Calculated properties

formula & system & theory & remark & ΔE of the same dissociation (separated reactants → most stable product found, not necessarily bonded as written) [eV] \\
\hline
m-HfO$_{2}$(001), clean surface & etch step *HfF2 + HF(g) → *HfF2-F + H (on 1 O) (HF splitting its H-F bond; once the site has reacted with 2 HF), 1.06 nm² supercell & rev-vdW-DF2//r2SCAN+rVV10 & not checked against measurements; other bonds change too; the surface is metastable, as it has a lower form & -1.40 \\
bare anatase TiO$_{2}$ (101) slab & etch step *TiCl3 + HCl(g) → *TiCl3-Cl + H (on 1 O) (HCl splitting its H-Cl bond; once the site has reacted with 3 HCl), 1.16 nm² supercell & RPBE//r2SCAN+rVV10 & not checked against measurements; other bonds change too & -0.25 \\